Computed values

With r²SCAN+rVV10, we obtain for the reaction Nb-O + H2O → Nb-OH + H-O of one molecule with one Nb-O bond in a-Nb2O5 (at one 1.88 Å bond picked for a low transition state, with the attacked Nb bonded to 5 O, and the leaving O to 2 Nb at an angle of 99° to the bond) (remark: this method missed its lab check on reaction energies; a learned potential made the glass; other bonds change too; the search is unsure in glasses with a metal; the molecule splits at another bond first; the attacked bond doesn't fully break) a reaction free energy (25 °C, 1 bar of each gas) of -0.80 eV, a reaction free energy (400 °C, 1 bar of each gas) of -0.14 eV and a reaction free energy (900 °C, 1 bar of each gas) of 0.70 eV.
Calculations on the reaction Si-O + HCl → Si-Cl + H-O of one molecule with one Si-O bond in SiCO glass without hydrogen (carbon content 9 at.%, represented by Si42C10O64) (at one 1.67 Å bond picked as typical, with the attacked Si bonded to 3 O and 1 C, and the leaving O to 2 Si at an angle of 131° to the bond) with r²SCAN+rVV10 (remark: this method missed its lab check on reaction energies; the glass is a bond-switching model) yield a reaction free energy (25 °C, 1 bar of each gas) of 1.06 eV, a reaction free energy (400 °C, 1 bar of each gas) of 1.66 eV and a reaction free energy (900 °C, 1 bar of each gas) of 2.43 eV.
Calculations on the reaction Si-H + H2S → Si-SH + H2 of one molecule with one Si-H bond in a-SiN:H with 20 at.% H (Si44N62H26 model) (at one 1.47 Å bond picked for a low transition state, with the attacked Si bonded to 1 H and 3 N, and the leaving H to 1 Si) with r²SCAN+rVV10 (remark: this method missed its lab check on reaction energies; the glass is a bond-switching model) yield a ΔGr (byproduct removed to the gas phase, T = 25 °C, pi = 1 bar for every gas) of 0.17 eV, a ΔGr (byproduct removed to the gas phase, T = 400 °C, pi = 1 bar for every gas) of 0.31 eV and a ΔGr (byproduct removed to the gas phase, T = 900 °C, pi = 1 bar for every gas) of 0.45 eV.
With r²SCAN+rVV10, we obtain for the reaction Si-C + H2O → Si-OH + H-C of one molecule with one Si-C bond in a-SiC:H (42 at.% H, Si40C44H60) (at one 1.9 Å bond picked for a low transition state, with the attacked Si bonded to 4 C, and the leaving C to 4 Si at angles of 86°, 121° and 122° to the bond) (remark: this method missed its lab check on reaction energies; the glass is a bond-switching model) a reaction free energy (25 °C, 1 bar of each gas) of 1.27 eV, a reaction free energy (400 °C, 1 bar of each gas) of 1.90 eV and a reaction free energy (900 °C, 1 bar of each gas) of 2.69 eV.
With r²SCAN+rVV10, we obtain for the reaction Si-CH3 + H2O → Si-OH + CH4 of one molecule with one Si-CH3 bond in organosilicate glass (SiCOH) with one methyl group to three Si (modelled as Si30C10O55H30) (at one 1.83 Å bond picked as typical, with the attacked Si bonded to O at 1.61, O at 1.63, O at 1.65 and C at 1.83 Å, and the leaving C to 3 H and 1 Si at angles of 110°, 111° and 112° to the bond) (remark: this method missed its lab check on reaction energies; the glass is a bond-switching model) a ΔGr (byproduct removed to the gas phase, T = 25 °C, pi = 1 bar for every gas) of -1.07 eV, a ΔGr (byproduct removed to the gas phase, T = 400 °C, pi = 1 bar for every gas) of -1.04 eV and a ΔGr (byproduct removed to the gas phase, T = 900 °C, pi = 1 bar for every gas) of -0.98 eV.
With r²SCAN+rVV10, we obtain for the reaction Si-N + NH3 → Si-NH2 + H-N of one molecule with one Si-N bond in a-Si3N4 (at one 1.74 Å bond picked as typical, with the attacked Si bonded to 4 N, and the leaving N to 3 Si at angles of 109° and 130° to the bond) (remark: this method missed its lab check on reaction energies; a learned potential made the glass; other bonds change too; the attacked bond doesn't fully break) a reaction free energy (25 °C, 1 bar of each gas) of 2.20 eV, a reaction free energy (400 °C, 1 bar of each gas) of 2.88 eV and a reaction free energy (900 °C, 1 bar of each gas) of 3.75 eV.
Calculations on the reaction Si-H + HCl → Si-Cl + H2 of one molecule with one Si-H bond in a-SiCN:H with 39 at.% H (modeled as Si36N22C28H54) (at one 1.5 Å bond picked for a low transition state, with the attacked Si bonded to 1 H, 2 N and 1 C, and the leaving H to 1 Si) with r²SCAN+rVV10 (remark: this method missed its lab check on reaction energies; the glass is a bond-switching model) yield a ΔGr (byproduct removed to the gas phase, T = 25 °C, pi = 1 bar for every gas) of -0.82 eV, a ΔGr (byproduct removed to the gas phase, T = 400 °C, pi = 1 bar for every gas) of -0.73 eV and a ΔGr (byproduct removed to the gas phase, T = 900 °C, pi = 1 bar for every gas) of -0.64 eV.
Calculations on the reaction Si-O + NH3 → Si-NH2 + H-O of one molecule with one Si-O bond in BPSG (Si28B6P4O75 model, Si:B:P = 14:3:2) (at one 1.65 Å bond picked for a low product, with the attacked Si bonded to 4 O, and the leaving O to 1 P and 1 Si at an angle of 137° to the bond) with r²SCAN+rVV10 (remark: this method missed its lab check on reaction energies; the glass is a bond-switching model) yield a reaction free energy (25 °C, 1 bar of each gas) of 0.26 eV, a reaction free energy (400 °C, 1 bar of each gas) of 0.84 eV and a reaction free energy (900 °C, 1 bar of each gas) of 1.57 eV.
With r²SCAN+rVV10, we obtain for the reaction As-Se + H2O → As-OH + H-Se of one molecule with one As-Se bond in a-As2Se3 (at one 2.5 Å bond picked as typical, with the attacked As bonded to 3 Se, and the leaving Se to 2 As at an angle of 88° to the bond) (remark: this method missed its lab check on reaction energies; a learned potential made the glass; the attacked bond doesn't fully break) a reaction free energy (25 °C, 1 bar of each gas) of 1.17 eV, a reaction free energy (400 °C, 1 bar of each gas) of 1.74 eV and a reaction free energy (900 °C, 1 bar of each gas) of 2.45 eV.
Calculations on the reaction Si-C + H2O → Si-OH + H-C of one molecule with one Si-C bond in amorphous organosilica (SiCOH) with a quarter of its siloxane linkages replaced by Si-CH2-Si (represented by Si32C16O48H32) (at one 1.86 Å bond picked as typical, with the attacked Si bonded to 2 O and 2 C, and the leaving C to 2 H and 2 Si at angles of 108°, 110° and 118° to the bond) with r²SCAN+rVV10 (remark: this method missed its lab check on reaction energies; the glass is a bond-switching model) yield a reaction free energy (25 °C, 1 bar of each gas) of 0.19 eV, a reaction free energy (400 °C, 1 bar of each gas) of 0.78 eV and a reaction free energy (900 °C, 1 bar of each gas) of 1.53 eV.
With r²SCAN+rVV10, we obtain for the reaction Al-O + H2O → Al-OH + H-O of one molecule with one Al-O bond in a-Al2O3 (at one 1.79 Å bond picked as typical, with the attacked Al bonded to 4 O, and the leaving O to 3 Al at angles of 125° and 134° to the bond) (remark: this method missed its lab check on reaction energies; a learned potential made the glass; other bonds change too; the search is unsure in glasses with a metal; the attacked bond doesn't fully break) a reaction free energy (25 °C, 1 bar of each gas) of 1.03 eV, a reaction free energy (400 °C, 1 bar of each gas) of 1.71 eV and a reaction free energy (900 °C, 1 bar of each gas) of 2.58 eV.
With r²SCAN+rVV10, we obtain for the reaction Si-N + H2O → Si-OH + H-N of one molecule with one Si-N bond in silicon-rich amorphous SiN:H containing 13 at.% hydrogen (modeled as Si52N56H16) (at one 1.81 Å bond picked for a low product, with the attacked Si bonded to 1 H, 2 N and 1 Si, and the leaving N to 3 Si at angles of 107° and 133° to the bond) (remark: this method missed its lab check on reaction energies; the glass is a bond-switching model; includes a lasting rearrangement of the glass) a reaction free energy (25 °C, 1 bar of each gas) of -0.75 eV, a reaction free energy (400 °C, 1 bar of each gas) of -0.16 eV and a reaction free energy (900 °C, 1 bar of each gas) of 0.58 eV.
With r²SCAN+rVV10, we obtain for the reaction Si-O + HCl → Si-Cl + H-O of one molecule with one Si-O bond in Si32P4O74 supercell representing PSG with Si/P = 8 (at one 1.63 Å bond picked for a low product, with the attacked Si bonded to 4 O, and the leaving O to 2 Si at an angle of 137° to the bond) (remark: this method missed its lab check on reaction energies; the glass is a bond-switching model) a reaction free energy (25 °C, 1 bar of each gas) of 0.31 eV, a reaction free energy (400 °C, 1 bar of each gas) of 0.87 eV and a reaction free energy (900 °C, 1 bar of each gas) of 1.59 eV.
Calculations on the reaction Si-Si + HF → Si-F + H-Si of one molecule with one Si-Si bond in glassy SiO_x at x = 1.75 (Si40O70 structural model) (at one 2.35 Å bond picked for a low product, with the attacked Si bonded to 3 O and 1 Si, and the leaving Si to 3 O and 1 Si at angles of 106°, 111° and 113° to the bond) with r²SCAN+rVV10 (remark: this method missed its lab check on reaction energies; the glass is a bond-switching model) yield a reaction free energy (25 °C, 1 bar of each gas) of -1.48 eV, a reaction free energy (400 °C, 1 bar of each gas) of -0.88 eV and a reaction free energy (900 °C, 1 bar of each gas) of -0.11 eV.
Calculations on the reaction Si-O + H2O → Si-OH + H-O of one molecule with one Si-O bond in a-MgSiO3 (at one 1.6 Å bond picked for a low transition state, with the attacked Si bonded to 4 O, and the leaving O to 1 Si and 3 Mg at angles of 116°, 118° and 139° to the bond) with r²SCAN+rVV10 (remark: this method missed its lab check on reaction energies; a learned potential made the glass; other bonds change too; the search is unsure in glasses with a metal; the attacked bond doesn't fully break; counted from a lower form of the glass) yield a reaction free energy (25 °C, 1 bar of each gas) of 0.31 eV, a reaction free energy (400 °C, 1 bar of each gas) of 0.94 eV and a reaction free energy (900 °C, 1 bar of each gas) of 1.75 eV.
With r²SCAN+rVV10, we obtain for the reaction Zn-O + HF → Zn-F + H-O of one molecule with one Zn-O bond in a-InGaZnO4 (at one 1.97 Å bond picked as typical, with the attacked Zn bonded to 5 O, and the leaving O to 1 Ga, 1 Zn and 1 In at angles of 99° and 126° to the bond) (remark: this method missed its lab check on reaction energies; a learned potential made the glass; other bonds change too; the search is unsure in glasses with a metal; the molecule falls apart with no barrier; the attacked bond doesn't fully break; includes a lasting rearrangement of the glass) a reaction free energy (25 °C, 1 bar of each gas) of 0.32 eV, a reaction free energy (400 °C, 1 bar of each gas) of 0.91 eV and a reaction free energy (900 °C, 1 bar of each gas) of 1.68 eV.
Calculations on the reaction Si-O + H2O → Si-OH + H-O of one molecule with one Si-O bond in a-ZrSiO4 (at one 1.62 Å bond picked for a low product, with the attacked Si bonded to 4 O, and the leaving O to 1 Si and 2 Zr at angles of 90° and 171° to the bond) with r²SCAN+rVV10 (remark: this method missed its lab check on reaction energies; a learned potential made the glass; other bonds change too; the search is unsure in glasses with a metal; the attacked bond doesn't fully break) yield a reaction free energy (25 °C, 1 bar of each gas) of -0.39 eV, a reaction free energy (400 °C, 1 bar of each gas) of 0.26 eV and a reaction free energy (900 °C, 1 bar of each gas) of 1.07 eV.
Calculations on the reaction Hf-O + HCl → Hf-Cl + H-O of one molecule with one Hf-O bond in a-HfO2 (at one 2.1 Å bond picked as typical, with the attacked Hf bonded to 7 O, and the leaving O to 3 Hf at angles of 110° and 118° to the bond) with r²SCAN+rVV10 (remark: this method missed its lab check on reaction energies; a learned potential made the glass; other bonds change too; the search is unsure in glasses with a metal; the molecule falls apart with no barrier; the attacked bond doesn't fully break) yield a reaction free energy (25 °C, 1 bar of each gas) of 2.11 eV, a reaction free energy (400 °C, 1 bar of each gas) of 2.73 eV and a reaction free energy (900 °C, 1 bar of each gas) of 3.52 eV.
With r²SCAN+rVV10, we obtain for the reaction Si-F + NH3 → Si-NH2 + HF of one molecule with one Si-F bond in fluorosilicate glass (SiOF) with 7 atomic percent fluorine (model composition Si36F8O68) (at one 1.58 Å bond picked as typical, with the attacked Si bonded to F at 1.58, O at 1.60, O at 1.61 and O at 1.61 Å, and the leaving F to 1 Si) (remark: this method missed its lab check on reaction energies; the glass is a bond-switching model) a ΔGr (byproduct removed to the gas phase, T = 25 °C, pi = 1 bar for every gas) of 0.76 eV, a ΔGr (byproduct removed to the gas phase, T = 400 °C, pi = 1 bar for every gas) of 0.76 eV and a ΔGr (byproduct removed to the gas phase, T = 900 °C, pi = 1 bar for every gas) of 0.72 eV.
Calculations on the reaction B-C + H2 → B-H + H-C of one molecule with one B-C bond in SiBCN (amorphous, 8 at% H, model formula Si28B24N54C8H10) (at one 1.57 Å bond picked as typical, with the attacked B bonded to 2 N and 1 C, and the leaving C to 2 B and 2 Si at angles of 108°, 113° and 114° to the bond) with r²SCAN+rVV10 (remark: this method missed its lab check on reaction energies; the glass is a bond-switching model; this glass's gap and easiest reactions may be those of defects) yield a reaction free energy (25 °C, 1 bar of each gas) of 0.64 eV, a reaction free energy (400 °C, 1 bar of each gas) of 1.14 eV and a reaction free energy (900 °C, 1 bar of each gas) of 1.82 eV.
With r²SCAN+rVV10, we obtain for the reaction Ti-O + H2O → Ti-OH + H-O of one molecule with one Ti-O bond in a-TiSi2O6 (at one 2.18 Å bond picked for a low transition state and for a low product, with the attacked Ti bonded to 6 O, and the leaving O to 3 Ti at angles of 92° and 98° to the bond) (remark: this method missed its lab check on reaction energies; a learned potential made the glass; other bonds change too; the search is unsure in glasses with a metal) a reaction free energy (25 °C, 1 bar of each gas) of -1.08 eV, a reaction free energy (400 °C, 1 bar of each gas) of -0.45 eV and a reaction free energy (900 °C, 1 bar of each gas) of 0.35 eV.
With r²SCAN+rVV10, we obtain for the reaction Si-O + H2O → Si-OH + H-O of one molecule with one Si-O bond in glassy SiO_x at x = 1.5 (Si44O66 structural model) (at one 1.64 Å bond picked for a low transition state, with the attacked Si bonded to 3 O and 1 Si, and the leaving O to 2 Si at an angle of 141° to the bond) (remark: this method missed its lab check on reaction energies; the glass is a bond-switching model) a reaction free energy (25 °C, 1 bar of each gas) of 0.39 eV, a reaction free energy (400 °C, 1 bar of each gas) of 1.00 eV and a reaction free energy (900 °C, 1 bar of each gas) of 1.77 eV.
Calculations on the reaction Si-O + H2 → Si-H + H-O of one molecule with one Si-O bond in a-Si2N2O (at one 1.68 Å bond picked for a low product, with the attacked Si bonded to 3 O and 1 N, and the leaving O to 2 Si at an angle of 89° to the bond) with r²SCAN+rVV10 (remark: this method missed its lab check on reaction energies; a learned potential made the glass; other bonds change too) yield a reaction free energy (25 °C, 1 bar of each gas) of 0.50 eV, a reaction free energy (400 °C, 1 bar of each gas) of 0.98 eV and a reaction free energy (900 °C, 1 bar of each gas) of 1.62 eV.
With r²SCAN+rVV10, we obtain for the reaction Si-O + CH3OH → Si-OCH3 + H-O of one molecule with one Si-O bond in organosilicate glass (SiCOH) with two methyl groups to three Si (modelled as Si27C18O45H54) (at one 1.62 Å bond picked as typical, with the attacked Si bonded to 4 O, and the leaving O to 2 Si at an angle of 145° to the bond) (remark: this method missed its lab check on reaction energies; the glass is a bond-switching model) a reaction free energy (25 °C, 1 bar of each gas) of 0.62 eV, a reaction free energy (400 °C, 1 bar of each gas) of 1.26 eV and a reaction free energy (900 °C, 1 bar of each gas) of 2.05 eV.
With r²SCAN+rVV10, we obtain for the reaction Na-O + H2O → Na-OH + H-O of one molecule with one Na-O bond in amorphous Na2Si2O5 (at one 2.2 Å bond picked for a low transition state and for a low product, with the attacked Na bonded to 3 O, and the leaving O to 1 Si and 2 Na at angles of 87° and 145° to the bond) (remark: this method missed its lab check on reaction energies; a learned potential made the glass; other bonds change too; the search is unsure in glasses with a metal; the product is barely a minimum) a reaction free energy (25 °C, 1 bar of each gas) of -0.54 eV, a reaction free energy (400 °C, 1 bar of each gas) of 0.03 eV and a reaction free energy (900 °C, 1 bar of each gas) of 0.75 eV.
Calculations on the reaction Zr-O + NH3 → Zr-NH2 + H-O of one molecule with one Zr-O bond in amorphous ZrO2 (at one 2.02 Å bond picked for a low transition state, with the attacked Zr bonded to 6 O, and the leaving O to 3 Zr at angles of 130° and 132° to the bond) with r²SCAN+rVV10 (remark: this method missed its lab check on reaction energies; a learned potential made the glass; other bonds change too; the search is unsure in glasses with a metal; the attacked bond doesn't fully break) yield a reaction free energy (25 °C, 1 bar of each gas) of 0.89 eV, a reaction free energy (400 °C, 1 bar of each gas) of 1.52 eV and a reaction free energy (900 °C, 1 bar of each gas) of 2.33 eV.
With r²SCAN+rVV10, we obtain for the reaction Si-O + HF → Si-F + H-O of one molecule with one Si-O bond in a-Al2SiO5 (at one 1.58 Å bond picked for a low transition state, with the attacked Si bonded to 4 O, and the leaving O to 1 Si and 1 Al at an angle of 142° to the bond) (remark: this method missed its lab check on reaction energies; a learned potential made the glass; other bonds change too; the search is unsure in glasses with a metal; the attacked bond doesn't fully break) a reaction free energy (25 °C, 1 bar of each gas) of -0.04 eV, a reaction free energy (400 °C, 1 bar of each gas) of 0.56 eV and a reaction free energy (900 °C, 1 bar of each gas) of 1.34 eV.
With r²SCAN+rVV10, we obtain for the reaction Ti-O + H2O → Ti-OH + H-O of one molecule with one Ti-O bond in a-TiO2 (at one 2.02 Å bond picked as typical, with the attacked Ti bonded to 6 O, and the leaving O to 3 Ti at angles of 101° and 138° to the bond) (remark: this method missed its lab check on reaction energies; a learned potential made the glass; other bonds change too; the search is unsure in glasses with a metal; the attacked bond doesn't fully break) a reaction free energy (25 °C, 1 bar of each gas) of 1.26 eV, a reaction free energy (400 °C, 1 bar of each gas) of 1.90 eV and a reaction free energy (900 °C, 1 bar of each gas) of 2.73 eV.
Calculations on the reaction Si-O + HCl → Si-Cl + H-O of one molecule with one Si-O bond in a-SiO2 (at one 1.61 Å bond picked as typical, with the attacked Si bonded to 4 O, and the leaving O to 2 Si at an angle of 158° to the bond) with r²SCAN+rVV10 (remark: this method missed its lab check on reaction energies; a learned potential made the glass) yield a reaction free energy (25 °C, 1 bar of each gas) of 1.61 eV, a reaction free energy (400 °C, 1 bar of each gas) of 2.19 eV and a reaction free energy (900 °C, 1 bar of each gas) of 2.92 eV.
With r²SCAN+rVV10, we obtain for the reaction Si-O + H2O → Si-OH + H-O of one molecule with one Si-O bond in amorphous Y2Si2O7 (at one 1.62 Å bond picked as typical, with the attacked Si bonded to 4 O, and the leaving O to 1 Si and 2 Y at angles of 96° and 122° to the bond) (remark: this method missed its lab check on reaction energies; a learned potential made the glass; other bonds change too; the search is unsure in glasses with a metal; the molecule splits at another bond first; the attacked bond doesn't fully break) a reaction free energy (25 °C, 1 bar of each gas) of 1.59 eV, a reaction free energy (400 °C, 1 bar of each gas) of 2.27 eV and a reaction free energy (900 °C, 1 bar of each gas) of 3.16 eV.
Calculations on the reaction Si-O + NH3 → Si-NH2 + H-O of one molecule with one Si-O bond in organosilicate glass (SiCOH) with CH3/Si = 1 (Si22C22O33H66 model) (at one 1.62 Å bond picked as typical, with the attacked Si bonded to 3 O and 1 C, and the leaving O to 2 Si at an angle of 150° to the bond) with r²SCAN+rVV10 (remark: this method missed its lab check on reaction energies; the glass is a bond-switching model) yield a reaction free energy (25 °C, 1 bar of each gas) of 0.80 eV, a reaction free energy (400 °C, 1 bar of each gas) of 1.37 eV and a reaction free energy (900 °C, 1 bar of each gas) of 2.06 eV.
Calculations on the reaction Si-O + H2O → Si-OH + H-O of one molecule with one Si-O bond in a-Hf2Si2O5N2 (at one 1.59 Å bond picked as typical, with the attacked Si bonded to 3 O and 1 N, and the leaving O to 2 Si at an angle of 171° to the bond) with r²SCAN+rVV10 (remark: this method missed its lab check on reaction energies; a learned potential made the glass; other bonds change too; the search is unsure in glasses with a metal; the attacked bond doesn't fully break) yield a reaction free energy (25 °C, 1 bar of each gas) of 1.28 eV, a reaction free energy (400 °C, 1 bar of each gas) of 1.93 eV and a reaction free energy (900 °C, 1 bar of each gas) of 2.75 eV.